1. aminated m-HfO2(001) bearing 3.8 μ-NH2 and 3.8 μ-OH per nm², recoil ejection of Hf from the surface, outward normal recoil of Hf (5 Hf-O, 1 Hf-N surface bonds, depth 2.15 Å below the top atom), cell area 1.06 nm², 0 K: r2SCAN molecular dynamics (remark: not checked against measurements; may be off, as the trajectory didn't conserve energy well; it passes close to another atom; from the kinematics of one elastic head-on hit from behind, so not a sputtering threshold) incident He ion energy E_i at which T_max reaches the recoil threshold 139 eV, incident Ne ion energy E_i at which T_max reaches the recoil threshold 32.8 eV, incident Ar ion energy E_i at which T_max reaches the recoil threshold 20.0 eV, incident Kr ion energy E_i at which T_max reaches the recoil threshold 13.8 eV, incident Xe ion energy E_i at which T_max reaches the recoil threshold 12.3 eV, threshold electron energy for knock-on ejection 610 keV
2. AlN(0001), with OH on three in four of the top Al atoms and H2O on the rest, recoil ejection of H from the surface, kick along the outward normal to the H atom, which has 1 H-O bond to the surface and is outermost, 1.00 nm² cell at 0 K: r2SCAN molecular dynamics (remark: not checked against measurements; from the kinematics of one elastic head-on hit from behind, so not a sputtering threshold) incident He ion energy E_i at which T_max reaches the recoil threshold 9.40 eV, incident Ne ion energy E_i at which T_max reaches the recoil threshold 33.3 eV, incident Ar ion energy E_i at which T_max reaches the recoil threshold 62.9 eV, incident Kr ion energy E_i at which T_max reaches the recoil threshold 129 eV, incident Xe ion energy E_i at which T_max reaches the recoil threshold 200 eV, threshold electron energy for knock-on ejection 2.77 keV
3. β-Si3N4(0001) (clean, reconstructed surface), recoil ejection of Si from the surface, PKA: Si, 3 Si-N bonds to the surface, depth 0.66 Å below the highest atom, polar angle 25° from the outward normal, random unblocked azimuth, 1.50 nm² cell, 0 K: r2SCAN molecular dynamics (remark: not checked against measurements; from the kinematics of one elastic head-on hit from behind, so not a sputtering threshold) incident He ion energy E_i at which T_max reaches the recoil threshold 44.0 eV, incident Ne ion energy E_i at which T_max reaches the recoil threshold 19.8 eV, incident Ar ion energy E_i at which T_max reaches the recoil threshold 19.8 eV, incident Kr ion energy E_i at which T_max reaches the recoil threshold 25.6 eV, incident Xe ion energy E_i at which T_max reaches the recoil threshold 33.1 eV, threshold electron energy for knock-on ejection 205 keV
4. pristine Cu(111) after an uptake of 9.1 S atoms nm⁻², recoil ejection of S from the surface, outermost S atom with 3 S-Cu bonds to the surface, recoil along the outward surface normal, 0.66 nm² cell, 0 K: r2SCAN molecular dynamics (remark: this method missed its lab check on differences between elements' cohesive energies; from the kinematics of one elastic head-on hit from behind, so not a sputtering threshold) incident He ion energy E_i at which T_max reaches the recoil threshold 17.0 eV, incident Ne ion energy E_i at which T_max reaches the recoil threshold 7.07 eV, incident Ar ion energy E_i at which T_max reaches the recoil threshold 6.79 eV, incident Kr ion energy E_i at which T_max reaches the recoil threshold 8.37 eV, incident Xe ion energy E_i at which T_max reaches the recoil threshold 10.6 eV, threshold electron energy for knock-on ejection 90.0 keV
5. rearranged form of fluorinated wurtzite ZnO(10-10), with F, recoil ejection of O from the surface, PKA: O, 3 O-Zn bonds to the surface, depth 1.73 Å below the highest atom, polar angle 25° from the outward normal, random unblocked azimuth, 1.34 nm² cell, 0 K: r2SCAN molecular dynamics (remark: not checked against measurements; from the kinematics of one elastic head-on hit from behind, so not a sputtering threshold) incident He ion energy E_i at which T_max reaches the recoil threshold 11.7 eV, incident Ne ion energy E_i at which T_max reaches the recoil threshold 7.57 eV, incident Ar ion energy E_i at which T_max reaches the recoil threshold 9.15 eV, incident Kr ion energy E_i at which T_max reaches the recoil threshold 13.9 eV, incident Xe ion energy E_i at which T_max reaches the recoil threshold 19.3 eV, threshold electron energy for knock-on ejection 51.8 keV